Computed values

## LaLuO3 (P3m1)
HSE06 results
calculated lowest direct bandgap: 5.949 eV
observed: LaLuO3 (perovskite, Pnma): optical gap 5.6 eV

## Ti2TaAlRu4 (P4/mmm, #123)
r2SCAN results
formation energy from the elements: -0.83 eV atom⁻¹

## KBaPbNbO6 (F-43m)
MACE-MPA-0 (machine-learned potential) results
remark: without LO-TO splitting
ω_max(Γ): 730 cm⁻¹

## ordered Si0.5Ge0.5 (Imm2, #44)
GFN1-xTB (tight binding) results
K_0: 77 GPa